Calculated properties

formula & space group & functional & ratio of coherence conductivity κ$_c$ to total lattice thermal conductivity κ$_L$ at 300 K (BTE with the r2SCAN functional) [%] & ratio of largest to smallest principal lattice thermal conductivity at 300 K from the phonon Boltzmann equation at the r²SCAN level & lowest directional κ$_L$ at 300 K (r2SCAN, phonon BTE) [W/mK] & average frequency-normalised phonon linewidth at 300 K (Boltzmann transport, r2SCAN) [%] & lattice thermal conductivity (κ$_{xx}$ + κ$_{yy}$ + κ$_{zz}$)/3 at 300 K (r2SCAN, BTE) [W/mK] & direction-averaged κ$_L$ (r2SCAN, 300 K, 20 nm grains) [W/mK] \\
\hline
Sc$_4$Ti$_3$O$_{12}$ & P$\bar{1}$, triclinic & Boltzmann equation in r2SCAN & 30.54 & 1.31 & 3.02 & 4.67 & 3.42 & 2.41 \\